Simulation summary

NiAs-type platinum monobismuthide in P63/mmc, #194, after r2SCAN structural relaxation / PBEsol + Boltzmann transport with a constant mean free path (remark: not checked against measurements) / orbital contribution to the transverse MR ratio (3-axis avg., B·λ = 100 T·nm): 1.2 % / orbital contribution to the transverse MR ratio (3-axis avg., B·λ = 1000 T·nm): 27 % / ordinary (orbital) longitudinal magnetoresistance averaged over three axes at a field–mean-free-path product of 100 T nm: 0.55 % / ordinary (orbital) longitudinal magnetoresistance averaged over three axes at a field–mean-free-path product of 1000 T nm: 12 %
strontium digallide in P6/mmm, #191, after r2SCAN structural relaxation / r2SCAN + Boltzmann transport with a constant mean free path (remark: not checked against measurements) / orbital contribution to the transverse MR ratio (3-axis avg., B·λ = 100 T·nm): 0.44 % / orbital contribution to the transverse MR ratio (3-axis avg., B·λ = 1000 T·nm): 18 % / ordinary (orbital) longitudinal magnetoresistance averaged over three axes at a field–mean-free-path product of 100 T nm: 0.094 % / ordinary (orbital) longitudinal magnetoresistance averaged over three axes at a field–mean-free-path product of 1000 T nm: 4.3 %